[DFT-HSE06] A-site-ordered perovskite YMn3Al4O12: theoretical smallest direct gap = 4.41 eV
[DFT-r2SCAN] Nb4NiAs [P4/mcc]: resistivity–mean free path product along the worst axis = 29.8 ×10⁻¹⁶ Ω m²
[DFT-r2SCAN] Co3Ga [Immm]: Co 3d PDOS at EF (states/eV/Co atom) = 0.66, Ga 4s PDOS at EF (states/eV/Ga atom) = 0.043, Ga 4p PDOS at EF (states/eV/Ga atom) = 0.21
[DFT-r2SCAN] Zr3PdPt2ZnIn2 [Amm2]: electric field gradient Vzz at Pd = 6.53 ×10²¹ V/m², asymmetry parameter of the electric field gradient at Pd = 0.38, modulus of the palladium nuclear quadrupole coupling e²Qq/h = 104 MHz, maximum palladium nuclear quadrupole resonance (NQR) frequency = 30.4 MHz, electric field gradient Vzz at Zn = 1.35 ×10²¹ V/m², asymmetry parameter of the electric field gradient at Zn = 0.64
[r2SCAN+U] AlVF6 [R-3]: Curie temp. = 1.8 K, magnetic ordering temperature in the mean-field approximation = 2.3 K, Curie–Weiss temperature = 2.3 K, total magnon bandwidth W_mag = 0.78 meV, magnon stiffness constant D = 2.5 meV Å², exchange stiffness constant = 0.02 pJ/m
[DFT-r2SCAN] wurtzite MgO: E_above_hull = 114 meV/atom, cohesive energy Ec = 5.13 eV atom⁻¹, crystallographic density Dx = 2.84 g/cm³ [measured: MgO (Fm-3m): cohesive energy 998.57 kJ/mol (298.15 K, atomisation enthalpy at 298 K); MgO (periclase, Fm-3m): density 3.6 g/cm³ (specific gravity)]
[r2SCAN+U] CuPdO2 [Pmna]: modulus of the oxygen nuclear quadrupole coupling e²Qq/h = 1.80 MHz, maximum oxygen nuclear quadrupole resonance (NQR) frequency = 0.518 MHz
[r2SCAN+rVV10] CsK3Tl2Cl6 [C2/m]: energy spacing of the two uppermost valence bands = 0.00 eV
[DFT-r2SCAN] TiFe4Al8 [I4/mmm]: reflectivity (450 nm) = 44 %, reflectivity (550 nm) = 46 %, reflectivity (633 nm) = 49 %, reflectivity (650 nm) = 50 %
[r2SCAN+rVV10] C8H18MnN16O6 [P-1]: elastic constant C45 = -0.5 GPa, elastic constant C46 = 0.5 GPa, elastic constant C56 = -0.2 GPa
[DFT-r2SCAN] MnPdPtAl [F-43m]: K0 = 173 GPa
[DFT-r2SCAN] Ti2RuPt [Cmcm]: theoretical band gap including spin-orbit coupling = 0.00 eV